amorphous Si40C44H60 (SiC:H, [H] = 42 at.%), reaction Si-Si + CH3OH → Si-OCH3 + H-Si of one molecule with one Si-Si bond, products, typical 2.47 Å Si–Si bond, attacked Si bonded to 3 C and 1 Si, the Si that leaves bonded to 3 C and 1 Si at 101°, 110° and 119° to the bond | r²SCAN+rVV10 (remark: the glass is a bond-switching model) | distance between the attacked and leaving Si atoms 3.60 angstrom | distance between the attacked Si and the O of the molecule 1.65 angstrom | interatomic distance between the reacting molecule's O and the migrating H 2.07 angstrom | Si(leaving)–H(transferred) distance 1.46 angstrom
tungsten film growth reaction W(CO)6(g) + 18 HCHO(g) → W(s) + 6 C2H6(g) + 12 CO2(g) | ωB97M-V with measured sublimation enthalpies (remark: this method missed its lab check) | reaction enthalpy at 298 K -24.73 eV
In-Ga-Zn oxide (amorphous, 2:3:1 metal atomic ratio), O atom (bonded to 3 Ga; to 3 Ga and 1 Zn without the defect; 2.38 Å from the defect) at an O vacancy holding one H (charge +1; as H on metal; the missing O was bonded to 3 In and 1 Ga; nearest metals In at 2.3 Å, In at 2.4 Å, Ga at 2.4 Å, In at 2.5 Å and Ga at 2.8 Å) | DFT (r2SCAN) (remark: such values missed their lab check; a learned potential made the glass) | ¹⁷O quadrupole coupling C_Q (eQV_zz/h) 5.79 MHz | electric field gradient asymmetry parameter 0.78
elementary step CHC* → C2* + H* on the Al/Cu-terminated η2-CuAl(001) surface, with cell axes ordered b < c < a | rev-vdW-DF2 | length of the breaking C-H bond in the transition state 1.77 angstrom | transition-state imaginary-mode wavenumber with immobile slab atoms, sign dropped 719 cm-1 | q_ads(TS), net Bader charge -2.18 e | ZPE difference between transition state and initial state -0.11 eV
rocksalt MgO, F_O-V_Mg, charge +2, spin 3/2, about C2v symmetry, nucleus: O with 6 Mg at 2.04 to 2.14 Å, 2.95 Å from the atom with the most spin, mean of 2 alike | hybrid DFT (HSE06) (remark: HSE06, which gave the structure, may spread the hole too far) | smallest-magnitude principal value of the ¹⁷O hyperfine tensor 1.20 MHz | intermediate-magnitude principal value of the ¹⁷O hyperfine tensor 1.22 MHz | principal component of A(¹⁷O) with the largest absolute value -4.16 MHz | A_iso^core(¹⁷O) 1.43 MHz
Ga vacancy near the pseudomorphic In0.5Ga0.5As/InP(001) interface, d = 2.3 Å from interface 1 into In0.5Ga0.5As, NN: 4 As | HISS (remark: one site in one model; a metastable level in HSE06; the defect moves or rebonds away from this site; not converged with the cell's size; the same calculation in HSE06 missed its lab check) | (-1/-2) charge transition level above the VBM of In0.5Ga0.5As 0.17 eV
the reaction Ru(acac)2(CO)2* → Ru(acac)(CO)2* + acac* on Ru(0001) precovered with 5.0 O per nm², 1.59 nm² cell, acac: acetylacetonate | harmonic transition-state theory on rev-vdW-DF2 (remark: this method missed its lab check on clean surfaces' barriers; a lower path may have been missed; DFT didn't follow the whole path; may be too fast, as any rise to the separated fragments isn't counted) | log10(k_f/s⁻¹) at 200 °C 6.0 | log10(k_f/s⁻¹) at 300 °C 7.3 | log10(k_f/s⁻¹) at 400 °C 8.2
surface reaction CH3CHCHCH2_ads → CH2CHCHCH2_ads + H_ads on single-crystal Rh(100) | rev-vdW-DF2 (remark: this method missed its lab check) | E_a from the adsorbed reactant 0.28 eV
bare tetragonal SrTiO3(001), SrO-ended, ordered monolayer of the sulfonic acid C8H18O3S (R-SO3H → RSO3* + H*, R = octyl, H* on a surface anion) | rev-vdW-DF2 (remark: this kind of calculation missed its lab check) | molecular areal density of lowest energy per molecule (candidates 2.2, 3.3 and 4.95) 2.20 molecules/nm²
δ-ZnCl2 cut to expose its (100) plane, reaction Zn* + SMe2(g) → Zn(SMe2)* at a top Zn atom (originally bonded to 4 Cl), simulation cell with a 1.82 nm² cross-section parallel to the surface | ωB97M-V//r²SCAN+rVV10 (remark: not checked against measurements) | reaction energy for uptake of the ligand -0.72 eV
Nb in place of one Al atom 4.7 Å below the Al-terminated θ-CuAl2(001) surface | rev-vdW-DF2 | z(Nb) − z(top atoms of clean surface) -4.70 angstrom | shift of Nb from its lattice site 0.26 angstrom | distance between Nb and the closest Al atom 2.67 angstrom | distance between Nb and the closest Cu atom 2.70 angstrom | atoms-in-molecules (AIM) charge of niobium 0.14 e | maximal displacement magnitude among host atoms 0.21 angstrom
Si (Fd-3m), interstitial V at the Lomer edge dislocation, Burgers vector 1/2⟨110⟩, line along ⟨110⟩, glide plane (001), core structure: 5/7 ring, one defect per 15.4 Å of line | HSE06 on r²SCAN geometries (remark: the same calculation in r2SCAN missed its lab check; may be much too strong, as the cell's other dislocations add to the shear; the clean core has a lower form, which was corrected for; the crystal between the cell's cores is strongly sheared) | defect–dislocation binding energy at E_F = E_V + 0.23 eV, positive for attraction 0.34 eV | defect–dislocation binding energy at E_F = E_V + 0.93 eV, positive for attraction 0.68 eV